DFT results

## β-Si3N4(0001), surface coverage 6.0 NH2 nm⁻² and 6.0 NH nm⁻², reaction N-H* + Hf(NMe2)4 → N-Hf(NMe2)3* + HNMe2 (first ligand exchange), 1.50 nm² cell
r2SCAN+rVV10 results
length of the new Hf-N bond in the product: 2.12 Å

## Al2O3, recoiling O atom, corundum structure, bonded to 4 Al, 190-atom cell at 0 K, kicked along [-0.2 -0.8 1 -0.17], 61° from pointing at a bonded neighbour, on a line that passes 0.9 Å from the Al atom 3.1 Å ahead, one trajectory after a recoil of 24.8 eV
r2SCAN molecular dynamics results
potential energy over the perfect crystal's (at 28.36 fs): 17.31 eV
potential energy over the perfect crystal's (at 43.68 fs): 19.66 eV
potential energy over the perfect crystal's (at 61.85 fs): 19.29 eV
potential energy over the perfect crystal's (at 95.3 fs): 17.43 eV
potential energy over the perfect crystal's (at 140.3 fs): 16.71 eV
potential energy over the perfect crystal's (at 207.8 fs): 15.74 eV

## the aqueous cleavage of the Sn-O bond of Sn(OH)3-OSn(OH)3 (a cluster model of SnO2) by oxalic acid, 3 further explicit waters, etchant at 1 mol/L, a path on which the metal first binds the new group
ωB97M-V/SMD//B3LYP-D4 results
remark: this method missed its lab check; the change with temperature is unreliable; rough, as its top isn't a saddle; the metal has fewer neighbors than in many solids, so may react far more easily than its film; the metal may hold too few waters; ωB97M-V's barriers on metals are below measured ones; forms with a further bridge, which can be much lower, were left out
Gibbs energy barrier at 80 °C (largest rise from the reactants or any minimum reached first): 55.2 kJ/mol
log10 of the Eyring rate per bond in s⁻¹ (80 °C, 1 mol/L of etchant): 4.7

## w-ZnO with 8.33% Ga and 4.17% compensating vacancies on the cation sublattice, stress-free, one quasi-random Zn42Ga4O48 cell
r2SCAN+rVV10 results
remark: not checked against measurements
electromechanical coupling kt²: 9.4 %

## amorphous SiO2 with a monoclinic HfO2(001) overlayer, interstitial H (charge -1; 4.5 Å into the monoclinic HfO2 from the interface; nearest its centre are H at 0.0 Å, Hf at 2.0 Å and Hf at 2.1 Å) in a stack
PBEsol on HSE06 geometries results
remark: atoms' shifts narrowly missed their lab check; one small model of the interface
initial-state Hf 4f binding-energy shift caused by the defect (one atom 2.0 Å from the defect's centre): -0.34 eV
initial-state Hf 4f binding-energy shift caused by the defect (one atom 2.1 Å from the defect's centre): -0.25 eV
initial-state O 1s binding-energy shift caused by the defect (one atom 2.1 Å from the defect's centre): -0.47 eV
initial-state O 1s binding-energy shift caused by the defect (mean over 2 atoms 2.2 Å from the defect's centre): -0.24 eV
initial-state O 1s binding-energy shift caused by the defect (one atom 2.3 Å from the defect's centre): -0.12 eV
initial-state Hf 4f binding-energy shift caused by the defect (one atom 2.3 Å from the defect's centre): -0.24 eV

## pair of neutral Cl and Sb atoms in vacuum, lowest electronic state found, classical scattering by the repulsive part of the potential, by centre-of-mass energy
scalar-relativistic ωB97M-V results
remark: not checked against measurements
momentum-transfer cross section (at 100 eV): 4.49 Å²
momentum-transfer cross section (at 300 eV): 2.65 Å²
momentum-transfer cross section (at 1000 eV): 1.37 Å²
momentum-transfer cross section (at 3000 eV): 0.660 Å²

## reaction Ru(OAc)3(g) → Ru(OAc)2(g) + OAc(g)
r2SCAN-D4//ωB97X-D3(BJ) results
remark: not checked against measurements
bond dissociation energy at 0 K: 3.28 eV

## a-InGaZnO4 (cooling rate 3 K/ps), O atom (bonded to 2 In and 2 Zn; 3.71 Å from the defect) at interstitial H (charge -1; as H on metal; nearest metals In at 1.7 Å, Zn at 2.5 Å, Ga at 2.7 Å, Ga at 2.7 Å and Ga at 3.6 Å)
LAK on r2SCAN geometries results
remark: such values missed their lab check; a learned potential made the glass; usually not the lowest form at this charge; includes a lasting rearrangement of the glass
quadrupole coupling C_Q of ¹⁷O: -4.33 MHz